DFT results

compound	symmetry	functional	calculated energy band gap [eV]	observed
TiS	P63/mmc	r2SCAN meta-GGA	0.00	-
rutile TiO2	No. 136	HSE06 hybrid DFT	3.34	band gap = 3.0 eV (rutile, direct)